Calculated properties

PBEsol ΔSCF on r²SCAN+rVV10 geometries run on OH-terminated anatase TiO2(001) (4.7 terminal OH nm⁻²), C atom (bonded to 3 H and In; one of 3 alike) of intact adsorbed InMe3, at a coverage of 0.78/nm² (remark: not checked against measurements; the real surface's full reconstruction is left out) finished: C 1s core-level shift (CLS) referenced to C with 3 H and one In as bonded neighbors in the free TMIn molecule = -0.85 eV
r²SCAN ΔSCF on r²SCAN+rVV10 geometries run on bare Ge(100), with buckled dimers (p(2×2)), C atom (bonded to H and 2 C, and to Ge of the surface; one of 2 alike) of intact adsorbed benzene, coverage 0.78 per nm² (remark: not checked against measurements) finished: core-level C 1s binding-energy shift (relative to C bonded to H and 2 C in gaseous C6H6) = -1.30 eV, initial-state part of the C 1s shift (relative to C bonded to H and 2 C in gaseous C6H6) = 0.97 eV, final-state (screening) part of the C 1s shift (relative to C bonded to H and 2 C in gaseous C6H6) = -2.27 eV
CCSD(T) with a fixed core hole on r²SCAN+rVV10 geometries run on gaseous diethyl sulfide (Et2S), C atom (bonded to 3 H and C; one of 2 alike), in the isolated-molecule limit finished: C 1s chemical shift referenced to the carbon atom bonded to 4 H in the free CH4 molecule = -0.14 eV
HSE06 ΔSCF on r²SCAN+rVV10 geometries run on (101) face of alpha-cristobalite SiO2 carrying 4.9 hydroxyls per square nanometre as single silanols, C atom (in C2H6GaN; bonded to 3 H and N; one of 2 alike) of the adsorbed product of the step O-Ga(NMe2)2* + H → O-Ga(NMe2)* + HNMe2 (earlier: Ga(NMe2)3 monomer binds at O-H and loses NMe2 as HNMe2), at a coverage of 0.61/nm² (remark: not checked against measurements; the product may have lower forms) finished: core-level C 1s binding-energy shift (relative to C bonded to 3 H and N in gaseous Ga(NMe2)3) = 0.18 eV
r²SCAN ΔSCF on r²SCAN+rVV10 geometries run on hydroxylated wurtzite ZnO(0001), with 5.6 bridging OH per nm², C atom (bonded to 3 H and C; C-C 1.53 Å) of intact adsorbed acetylacetone (enol), coverage 0.92 per nm² (remark: not checked against measurements; the slab has an unscreened polarization field; at best metastable, as a reacted form is lower; a bond of the surface opens) finished: C 1s XPS chemical shift vs. C bonded to 3 H and one C (1.49 Å bond to its heavy neighbor) in gaseous acetylacetone = -3.13 eV, initial-state part of the C 1s shift (relative to C bonded to 3 H and C in gaseous Hacac, 1.49 Å from its heavy neighbour) = -1.87 eV, final-state (screening) part of the C 1s shift (relative to C bonded to 3 H and C in gaseous Hacac, 1.49 Å from its heavy neighbour) = -1.26 eV
r²SCAN ΔSCF on r²SCAN+rVV10 geometries run on bare (111)-oriented rhodium surface, C atom (bonded to 3 H and N; one of 6 alike) of intact adsorbed HfCp(NMe2)3, at a coverage of 1.01/nm² (remark: not checked against measurements; partly dissociated, with a bond stretched by over 18%) finished: work-function-corrected C 1s BE shift (adsorbate-free surface Φ added) relative to C coordinated to 3 H and one N in tris(dimethylamino)cyclopentadienylhafnium vapor = -0.12 eV
PBEsol ΔSCF on r²SCAN+rVV10 geometries run on clean c-TaN(100) with a distorted structure, C atom (bonded to 2 H and 2 C) of intact adsorbed EtCOOH, at a coverage of 0.65/nm² (remark: not checked against measurements; the thin slab distorts; the surface is metastable, as it has a lower form; the slab is probably too thin, so it may be 0.4 eV off; at best metastable, as a reacted form is lower; the hole is probably overscreened in this small cell) finished: core-level C 1s binding-energy shift (relative to C bonded to 2 H and 2 C in gaseous EtCOOH, after adding the adsorbate-free surface's work function) = -1.97 eV
HSE06 ΔSCF on r²SCAN+rVV10 geometries run on bare Cu2O (111) substrate, C atom (in C8H21N2Si; bonded to 3 H and C, and to Cu of the surface) of reacted SiH2(NHtBu)2 (split into C8H21N2Si (on Cu and O) and OH (with O from the slab, with no bond to the surface)), at a coverage of 0.81/nm² (remark: not checked against measurements; another termination may be more stable; the surface is metastable, as it has a lower form; includes a rearrangement of the slab; other products may be lower) finished: core-level C 1s binding-energy shift (relative to C bonded to 3 H and C in gaseous SiH2(NHtBu)2) = 0.07 eV
PBEsol ΔSCF on r²SCAN+rVV10 geometries run on bare (100)-oriented silicon surface with asymmetric dimers in a primitive (2×2) pattern, C atom (bonded to H and 2 C, and to Si of the surface) of intact adsorbed Pt(MeCp)Me3, at a coverage of 0.85/nm² (remark: not checked against measurements; partly dissociated, with a bond stretched by over 18%; at best metastable, as a reacted form is lower) finished: core-level C 1s binding-energy shift (relative to C bonded to H, 2 C and Pt in gaseous Pt(MeCp)Me3, 1.41, 1.43 and 2.33 Å from its heavy neighbours) = -0.90 eV
HSE06 ΔSCF on r²SCAN+rVV10 geometries run on hydroxylated β-Ga2O3(010) surface with 5.8 terminal and 5.8 bridging OH groups per nm², C atom (in C8H26HfN4; bonded to 3 H and N; one of 8 alike) of reacted Hf(NMe2)4 (turned into C8H26HfN4 (with H2 from the slab, on O)), at a coverage of 0.73/nm² (remark: not checked against measurements; other products may be lower) finished: carbon 1s core-electron binding-energy shift relative to C bonded to 3 H and N in gaseous Hf(NMe2)4, averaged over 8 such atoms = -0.06 eV
r²SCAN ΔSCF on r²SCAN+rVV10 geometries run on hydroxylated (-111) surface of monoclinic HfO2 with 2.3 terminal and 2.3 bridging OH groups per nm², C atom (in C11H19O2; bonded to H and 2 C) of reacted 2,2,6,6-tetramethyl-3,5-heptanedione (enol) (split into C11H19O2 (on Hf) and H (on O)), at a coverage of 0.57/nm² (remark: not checked against measurements; other products may be lower) finished: core-level C 1s binding-energy shift (relative to C bonded to H and 2 C in gaseous Hthd) = -0.43 eV, initial-state part of the C 1s shift (relative to C bonded to H and 2 C in gaseous Hthd) = 0.65 eV, final-state (screening) part of the C 1s shift (relative to C bonded to H and 2 C in gaseous Hthd) = -1.08 eV
r²SCAN ΔSCF on r²SCAN+rVV10 geometries run on hydroxylated alpha-phase Al2O3 (0001) with 15.3 × 10¹⁴ bridging OH groups per cm², C atom (in C2H7NSi; bonded to 3 H and N; one of 2 alike) of the adsorbed product of the step O-H* + O-SiH(NMe2)2* → (O)2SiH(NMe2)* + HNMe2 (earlier: SiH(NMe2)3 binds at O-H and loses NMe2 as HNMe2), at a coverage of 0.73/nm² (remark: not checked against measurements; the product may have lower forms) finished: C 1s XPS chemical shift vs. gas-phase SiH[N(CH3)2]3 (C bonded to 3 H and N) = -1.37 eV, C 1s XPS binding energy shift due to initial-state effects, relative to C attached to 3 H and N in 3DMAS vapor = -0.61 eV, final-state effect in the C 1s core-level binding energy shift with respect to C coordinated to 3 H and N in gas-phase 3DMAS = -0.76 eV
HSE06 ΔSCF on r²SCAN+rVV10 geometries run on hydroxylated bixbyite In2O3(111), with 3.4 bridging OH per nm², C atom (in C8H24N4Ta; bonded to 3 H and N; one of 8 alike) of the adsorbed product of the step O-H* + Ta(NMe2)5 → O-Ta(NMe2)4* + HNMe2, coverage 0.56 per nm² (remark: not checked against measurements; the product may have lower forms) finished: C 1s XPS binding-energy shift relative to C bonded to 3 H and N in gas-phase pentakis(dimethylamino)tantalum = -0.50 eV
HSE06 ΔSCF on r²SCAN+rVV10 geometries run on bare AlN (10-10) substrate, C atom (bonded to H and 2 C, and to Al of the surface; C-C 1.41 to 1.48 Å, C-surface Al 2.31 Å) of adsorbed Pt(MeCp)Me3 (with a ligand detached from its metal), at a coverage of 1.08/nm² (remark: not checked against measurements; partly dissociated, with a bond stretched by over 18%) finished: core-level C 1s binding-energy shift (relative to C bonded to H, 2 C and Pt in gaseous Pt(MeCp)Me3, 1.42, 1.43 and 2.33 Å from its heavy neighbours) = -0.82 eV
r²SCAN ΔSCF on r²SCAN+rVV10 geometries run on bare (111)-oriented iridium surface, C atom (bonded to 3 H and N; one of 4 alike) of intact adsorbed W(NtBu)2(NMe2)2, at a coverage of 0.63/nm² (remark: not checked against measurements) finished: core-level C 1s binding-energy shift (relative to C bonded to 3 H and N in gaseous W(NtBu)2(NMe2)2, after adding the adsorbate-free surface's work function) = -0.43 eV, initial-state part of the C 1s shift (relative to C bonded to 3 H and N in gaseous W(NtBu)2(NMe2)2, after adding the adsorbate-free surface's work function) = 1.59 eV, final-state (screening) part of the C 1s shift (relative to C bonded to 3 H and N in gaseous W(NtBu)2(NMe2)2, after adding the adsorbate-free surface's work function) = -2.02 eV
r²SCAN ΔSCF on HSE06 geometries run on nitrided SiO2 film on the polar 4H-SiC surfaces, C atom (bonded to 1 F at 1.43 Å and 3 Si at 1.90 to 1.96 Å; bonded to the added F; 0.9 Å into the 4H-SiC from the interface at the C face (000-1) of 4H-SiC) at a C dangling bond (backed by three Si) with added F (charge 0; 0.2 Å into the 4H-SiC from the interface at the C face (000-1) of 4H-SiC) in a stack (remark: atoms' shifts narrowly missed their lab check; one small model of the interface) finished: EB(C 1s) − ⟨EB⟩(C 1s inside defect-free 4H-SiC) = 2.53 eV
HSE06 ΔSCF on r²SCAN+rVV10 geometries run on hydroxylated monoclinic ZrO2(-111), with 4.5 bridging OH per nm², C atom (bonded to O and 2 C, and to O of the surface) of intact adsorbed acetone, coverage 0.75 per nm² (remark: not checked against measurements; a bond of the surface opens) finished: core-level C 1s binding-energy shift (relative to C bonded to O and 2 C in gaseous acetone) = -1.26 eV
HSE06 ΔSCF on r²SCAN+rVV10 geometries run on bare Si0.5Ge0.5(100), with buckled dimers (p(2×2)), C atom (bonded to O, and to Si of the surface) of intact adsorbed CO, coverage 0.82 per nm² (remark: not checked against measurements; one random arrangement of the alloy; less sure, as electrons probably drifted into a level that the hole pulls down) finished: C 1s core-level shift (CLS) from the line of C bound to O in gas-phase CO = -4.46 eV
r²SCAN ΔSCF on r²SCAN+rVV10 geometries run on bare rutile SnO2(110), C atom (in C2H3O2; bonded to 3 H and C) of reacted acetic acid (split into C2H3O2 (on Sn) and H (on O)), coverage 0.78 per nm² (remark: not checked against measurements; other products may be lower) finished: C 1s core-level shift with respect to C bound to 3 H and another C in gaseous AcOH = -0.10 eV, C 1s chemical shift in the initial-state approximation, referenced to carbon bonded to 3 H and one C in the free AcOH molecule = 1.10 eV, relaxation contribution to the C 1s chemical shift, referenced to carbon bonded to 3 H and one C in the free AcOH molecule = -1.20 eV
PBEsol ΔSCF on r²SCAN+rVV10 geometries run on bare NiAl(110), C atom (bonded to 3 H and N; C-N 1.47 Å; one of 6 alike) of intact adsorbed Ti(NMe2)4, coverage 1.08 per nm² (remark: not checked against measurements) finished: core-level C 1s binding-energy shift (relative to C bonded to 3 H and N in gaseous Ti(NMe2)4, a mean over 8 such atoms, after adding the adsorbate-free surface's work function) = -0.63 eV
r²SCAN ΔSCF on r²SCAN+rVV10 geometries run on amorphous Si2N2O with 1.7 NH2, 3.4 OH and 3.4 NH per nm², C atom (bonded to H and 2 C) of intact adsorbed hexafluoroacetylacetone (enol), coverage 0.85 per nm² (remark: not checked against measurements; one small patch, and a learned potential made the glass; the surface is metastable, as it has a lower form; at best metastable, as a reacted form is lower) finished: C 1s XPS chemical shift with respect to gaseous hfacH (C bonded to H and 2 C) = -2.13 eV, initial-state part of the C 1s shift (relative to C bonded to H and 2 C in gaseous Hhfac) = -0.97 eV, final-state (screening) part of the C 1s shift (relative to C bonded to H and 2 C in gaseous Hhfac) = -1.16 eV
r²SCAN ΔSCF on r²SCAN+rVV10 geometries run on H/Ru(0001) (1 ML, fcc hollow), C atom (in a molecule with no bond to the surface; bonded to N and 2 C; C-N 1.36 Å, C-C 1.40 to 1.41 Å) of intact adsorbed benzotriazole, at a coverage of 0.99/nm² (remark: not checked against measurements; a charge-transfer final state, so the main line may lie higher) finished: core-level C 1s binding-energy shift (relative to C bonded to N and 2 C in gaseous benzotriazole, 1.36, 1.39 and 1.41 Å from its heavy neighbours, after adding the adsorbate-free surface's work function) = -1.18 eV, final-state (screening) part of the C 1s shift (relative to C bonded to N and 2 C in gaseous benzotriazole, 1.36, 1.39 and 1.41 Å from its heavy neighbours, after adding the adsorbate-free surface's work function) = -1.56 eV
r²SCAN ΔSCF on r²SCAN+rVV10 geometries run on bare Mo(110), C atom (in C2H6N; bonded to 3 H and N; one of 2 alike) of the adsorbed product of the step Hf(NMe2)4 → Hf(NMe2)3* + NMe2*, coverage 0.89 per nm² (remark: not checked against measurements; the product may have lower forms) finished: core-level C 1s binding-energy shift (relative to C bonded to 3 H and N in gaseous Hf(NMe2)4, a mean over 8 such atoms, after adding the adsorbate-free surface's work function) = -0.83 eV, initial-state part of the C 1s shift (relative to C bonded to 3 H and N in gaseous Hf(NMe2)4, a mean over 8 such atoms, after adding the adsorbate-free surface's work function) = 1.61 eV, final-state (screening) part of the C 1s shift (relative to C bonded to 3 H and N in gaseous Hf(NMe2)4, a mean over 8 such atoms, after adding the adsorbate-free surface's work function) = -2.44 eV
r²SCAN ΔSCF on r²SCAN+rVV10 geometries run on bare (111)-oriented copper surface, C atom (bonded to 3 H and C) of intact adsorbed RuCpEt(CO)2, at a coverage of 1.14/nm² (remark: not checked against measurements) finished: core-level C 1s binding-energy shift (relative to C bonded to 3 H and C in gaseous RuCpEt(CO)2, after adding the adsorbate-free surface's work function) = -0.93 eV, initial-state part of the C 1s shift (relative to C bonded to 3 H and C in gaseous RuCpEt(CO)2, after adding the adsorbate-free surface's work function) = 1.13 eV, final-state (screening) part of the C 1s shift (relative to C bonded to 3 H and C in gaseous RuCpEt(CO)2, after adding the adsorbate-free surface's work function) = -2.06 eV
PBEsol ΔSCF on r²SCAN geometries run on HfZrO4 (Pc), C on O's site next to La on Hf's site, polar orthorhombic phase, Hf and Zr in alternate (001) planes, charge +1, on the O site with 2 Hf at 2.12 to 2.24 Å and 2 Zr at 2.15 to 2.26 Å, atom: C with 2 O at 1.49 to 1.50 Å, 2 Zr at 2.16 to 2.36 Å, 1 Hf at 2.48 Å and 1 La at 2.77 Å, part of the defect (remark: such values missed their lab check) finished: C 1s core-level shift with respect to C_O in the -2 charge state = 5.38 eV
r²SCAN ΔSCF on r²SCAN+rVV10 geometries run on bare (110)-oriented tungsten surface, C atom (in C8H23N4Zr; bonded to H and N, and to 3 W of the surface) of reacted Zr(NMe2)4 (split into C8H23N4Zr (on W) and H (on W)), at a coverage of 0.88/nm² (remark: not checked against measurements; other products may be lower) finished: core-level C 1s binding-energy shift (relative to C bonded to 3 H and N in gaseous Zr(NMe2)4, a mean over 8 such atoms, after adding the adsorbate-free surface's work function) = -1.70 eV, initial-state part of the C 1s shift (relative to C bonded to 3 H and N in gaseous Zr(NMe2)4, a mean over 8 such atoms, after adding the adsorbate-free surface's work function) = 2.04 eV, final-state (screening) part of the C 1s shift (relative to C bonded to 3 H and N in gaseous Zr(NMe2)4, a mean over 8 such atoms, after adding the adsorbate-free surface's work function) = -3.74 eV
PBEsol ΔSCF on r²SCAN+rVV10 geometries run on β-Si3N4 (0001) facet functionalized with OH at 6.0/nm² and NH at 6.0/nm², C atom (in C8H25HfN4; bonded to 3 H and N; C-N 1.44 Å; one of 6 alike) of reacted Hf(NMe2)4 (turned into C8H25HfN4 (with H from the slab, on O)), at a coverage of 0.67/nm² (remark: not checked against measurements; the surface is metastable, as it has a lower form; other products may be lower) finished: carbon 1s core-electron binding-energy shift relative to C bonded to 3 H and N in gaseous Hf(NMe2)4, averaged over 8 such atoms = -0.24 eV
r²SCAN ΔSCF on r²SCAN+rVV10 geometries run on bare RuAl (110) substrate, C atom (bonded to H, 2 C and Mg; one of 2 alike) of intact adsorbed MgCp2, at a coverage of 1.00/nm² (remark: not checked against measurements; partly dissociated, with a bond stretched by over 18%; at best metastable, as a reacted form is lower) finished: core-level C 1s binding-energy shift (relative to C bonded to H, 2 C and Mg in gaseous MgCp2, after adding the adsorbate-free surface's work function) = -1.07 eV, initial-state part of the C 1s shift (relative to C bonded to H, 2 C and Mg in gaseous MgCp2, after adding the adsorbate-free surface's work function) = 1.23 eV, final-state (screening) part of the C 1s shift (relative to C bonded to H, 2 C and Mg in gaseous MgCp2, after adding the adsorbate-free surface's work function) = -2.30 eV